Calculated properties

RPBE gives the (010) TlBi surface (space group P21/m) an E_surf of 0.1 J m-2.

r2SCAN meta-GGA predicts that YBiO3 (space group Cc) has a density of 6.99 g cm⁻³ and a cohesion energy of 5.53 eV/atom.

RPBE gives the (115) ScPd15Cu4 surface (space group P4/mmm) an E_ads(H) from RPBE of -0.54 eV.

r2SCAN meta-GGA predicts that Mg2IrAl (space group P63/mmc) has a density of 6.42 g cm⁻³, a decomposition energy (negative if stable) of -33 meV/atom, a cohesion energy of 4.10 eV/atom and a DOS at the Fermi level of 0.54 per eV per atom.

the study of adsorption in HSE06 (starting from r2SCAN's structures) predicts that the (001) V3W surface (space group Cmmm) has a HSE06 adsorption energy of CO of -3.538 eV.

HSE06 hybrid DFT predicts that Ti3Sn7O20 (space group Cmmm) has a computed minimum direct energy gap of 3.70 eV.

r2SCAN meta-GGA gives MnCo3Ga2 (space group P4/nmm) a maximum local magnetic moment of 3.14 μB, a J_s of 0.00 T, an absolute DOS spin polarization at E_F of 0.00 % and an energy gain of the FM state over the most stable alternative spin configuration of -14 meV per magnetic atom.

r2SCAN+rVV10 gives the (001) Mg3MnTe4 surface (space group P-4m2) an E_surf of 0.6 J m-2.

r2SCAN+rVV10 gives the (10-12) AlHf4N3 surface (space group P63/mmc) an E_surf of 2.4 J m-2.

r2SCAN meta-GGA predicts that the (100) Li2SrCoO4 surface (space group I-42m) has an E_surf of 1.0 J m-2.

r2SCAN meta-GGA gives the (10-10) β-diniobium nitride surface an E_surf of 2.9 J m-2.

r2SCAN meta-GGA gives YZnGe (space group P63/mmc) a density of 6.24 g cm⁻³, a decomposition energy (negative if stable) of -69 meV/atom, a cohesion energy of 3.94 eV/atom and a DOS at the Fermi level of 0.17 per eV per atom.